First-principles data

Crystal & Case & Method & Remark & log10(R_Mo(110)/R_SiO$_{2}$) for uptake at 150 °C \\
\hline
bare Mo(110) vs. a-SiO$_{2}$ (4.1 OH/nm²) & initial uptake of HfCl4 after the inhibitor acetic acid (100 Pa; a layer with a one-molecule gap in each cell wherever it stays), partial pressure of the precursor: 10 Pa & transition-state theory on rev-vdW-DF2//r²SCAN+rVV10 (no better than guessing on published processes) & this method missed its lab check on sticking probabilities; first steps on ideal surfaces, not a film's selectivity; one patch of a glass that a learned potential made; the slab has a lower form; this approach missed its lab check on selectivity; uptake on SiO2 may be too low & 1.4 \\